Simulation summary

optPBE-vdW predicts that SrGe2 [R-3m] (remark: doubtful: it includes the strain energy of another functional's geometry) has a formation energy of -0.53 eV/atom.
PBEsol predicts that BaSrYTaO6 [I-4] (remark: doubtful) has an electron effective mass of 0.82 m_e.